OFR2 gives orthorhombic VCrRh10 (Imm2, no. 44) (remark: doubtful: it includes the strain energy of another functional's geometry) a formation energy of -0.15 eV per atom. WC predicts that monoclinic CaPb4Te2Se3 (Cm, no. 8) (remark: doubtful: it includes the strain energy of another functional's geometry) has a formation energy of -0.79 eV per atom. mBEEF gives hexagonal TaNb2WSe8 (P-6m2, no. 187) (remark: doubtful: it includes the strain energy of another functional's geometry) a formation energy of -0.69 eV per atom. r²SCAN predicts that orthorhombic Sr2LuInTe4 (Imma, no. 74) (C2/m order with 46% unlike pairs) has a formation energy of -1.47 eV per atom. LDA predicts that hexagonal Fe6AlGaSi4 (P6/mmm, no. 191) (remark: doubtful: it includes the strain energy of another functional's geometry) has a formation energy of -0.33 eV per atom. MS-B86bl gives BiCoO3 (R3m) (remark: doubtful: it includes the strain energy of another functional's geometry) a formation energy of -0.92 eV per atom. In the lab, Ta2C (P-3m1) shows a formation enthalpy of -202.92 kJ/mol, or -0.70105 eV/atom (298 K). r²SCAN gives alpha-Ta2C (P-3m1, no. 164) a formation energy of -0.73 eV per atom. optB86b-vdW predicts that LiNbFeSn (F-43m) has a formation energy of -0.25 eV per atom.